DFT results

| Crystal | Case | Functional | Remark | Result |
|---|---|---|---|---|
| GaN(0001), with NH2 on three in four of the top Ga atoms and NH3 on the rest | band of the rock of NH2 bonded to Ga (mixed with the rock of NH3 bonded to Ga; wag of NH2 bonded to Ga; the highest in wavenumber of 3 such; one mode per cell), 1.0 nm² cell | rev-vdW-DF2 | not checked against measurements; the slab has an unscreened polarization field | integrated IR absorption intensity per cell, polarised along the surface normal 16 km/mol |
| otherwise H-covered Si(001)-2×1 | band of the Si-Si stretch of SiH3 bonded to Si (one mode per cell) at the reacting site after the step Si2H6(g) → Si2H5* + H* (at the two atoms of one dimer (bare Si and bare Ge)), 2.4 nm² cell | GGA-PBEsol | not checked against measurements; the product may have lower forms | integrated IR absorption intensity per cell, polarised along the surface normal 1.0 km/mol |
| amorphous SiO2 surface carrying 4.1 × 10¹⁴ OH/cm² | band of the C-C stretch of CH bonded to two C and Hf (the higher in wavenumber of 2 such; 2 modes per cell) at the reacting site after the step O-H* + O-Hf(C5H5)(NMe2)2* → (O)2Hf(C5H5)(NMe2)* + HNMe2 (earlier: HfCp(NMe2)3 binds at O-H and loses NMe2 as HNMe2), cell covering 1.5 square nanometres | GGA-PBEsol | not checked against measurements; one small patch, and a learned potential made the glass; the product may have lower forms; rough, from few k-points | IR band intensity per simulation cell (sum over both field directions parallel to the surface) 0.6 km/mol |
| β-Si3N4(0001) with 6.0 NH2 and 6.0 NH per nm² | band of the N-H stretch of weakly hydrogen-bonded NH bonded to two Si (2 modes per cell) at the reacting site before the step N-H* + SiH2I2 → N-SiH2I* + HI, 1.5 nm² cell | GGA-PBEsol | not checked against measurements | integrated IR absorption intensity per cell, polarised along the surface normal 37 km/mol |
| hydroxylated m-HfO2(-111) with 2.3 terminal and 2.3 bridging OH groups per nm² | band of the antisymmetric C-F stretch of CF bonded to C and two F (mixed with the skeletal bend at C bonded to C and three F; the higher in wavenumber of 2 such; one mode per cell) at the reacting site after the step OH* + CF3COOH → O2CCF3* + H2O, cell covering 1.3 square nanometres | rev-vdW-DF2 | not checked against measurements; the product may have lower forms | integrated IR absorption intensity per cell, polarised along the surface normal 190 km/mol |
| hydroxylated α-Al2O3(0001) surface with 15.3 bridging OH groups per nm² | band of the rock of CH3 bonded to O (6 modes per cell) at the reacting site after the step O-H* + Hf(OMe)4 → O-Hf(OMe)3* + MeOH, cell covering 1.4 square nanometres | GGA-PBEsol | not checked against measurements; the product may have lower forms | integrated IR absorption intensity per cell, polarised along the surface normal 41 km/mol |
| AlN(0001) with three OH and one H2O per four surface Al atoms (one adsorbate on each) | band of the bend of OH bonded to Al (mixed with the Al-O stretch of OH bonded to Al; torsion of OH2 bonded to Al; the lower in wavenumber of 2 such; 7 modes per cell), cell covering 1.0 square nanometres | GGA-PBEsol | not checked against measurements; the slab has an unscreened polarization field | integrated IR absorption intensity per cell, polarised along the surface normal 320 km/mol |
| clean AlAs(110) | band of the antisymmetric deformation of CH3 bonded to C (6 modes per cell) at the reacting site after the step AsH2C(CH3)3(g) → AsHC(CH3)3* + H* (at two bonded surface atoms (bare Al and bare As)), 1.4 nm² cell | GGA-PBEsol | not checked against measurements; the product may have lower forms | integrated IR absorption intensity per cell, polarised along the surface normal 5.5 km/mol |
| otherwise H-covered 3C-SiC(001)-2×1 | band of the bend of SiH bonded to two C and Si (the lower in wavenumber of 2 such; one mode per cell) at the reacting site before the step C2H2(g) → C2H2* (at the two atoms of one dimer (bare Si and bare Si)), cell covering 1.5 square nanometres | GGA-PBEsol | not checked against measurements; less sure, as it couples to atoms that were held | integrated IR absorption intensity per cell, polarised along the surface normal 0.2 km/mol |
| clean Si0.75Ge0.25(001)-2×1 | band of the umbrella of SiH3 bonded to Si (one mode per cell) at the reacting site after the step SiH4(g) → SiH3* + H* (at the two atoms of one dimer (bare Si and bare Si)), cell covering 2.4 square nanometres | GGA-PBEsol | not checked against measurements; the product may have lower forms | integrated IR absorption intensity per cell, polarised along the surface normal 97 km/mol |
| hydroxylated monoclinic ZrO2(-111), with 4.5 bridging OH per nm² | band of the bend of OH bonded to two Zr (the lower in wavenumber of 2 such; 2 modes per cell) at the reacting site before the step O-H* + HfCl4 → O-HfCl3* + HCl, 1.3 nm² cell | GGA-PBEsol | not checked against measurements | integrated IR absorption intensity per cell, polarised along the surface normal 75 km/mol |
| adsorbate-free Mo(110) | band of the wag of NH2 bonded to two Mo (one mode per cell) at the reacting site after the step NH3 → NH2* + H* (NH3 dissociates at a bond to H), cell covering 1.1 square nanometres | rev-vdW-DF2 | not checked against measurements; the product may have lower forms | integrated IR absorption intensity per cell, polarised along the surface normal 0.2 km/mol |
| Ge(100)-(2×1), with one OH and one H on each dimer, and every OH on the same side of the row | band of the antisymmetric deformation of CH3 bonded to N (mixed with the antisymmetric deformation of CH3 bonded to C; scissor of CH2 bonded to C and N; 6 modes per cell) at the reacting site after the step O-H* + Hf(NEtMe)4 → O-Hf(NEtMe)3* + HNEtMe, 1.3 nm² cell | GGA-PBEsol | not checked against measurements; the product may have lower forms | integrated IR absorption intensity per cell, polarised along the surface normal 6.7 km/mol |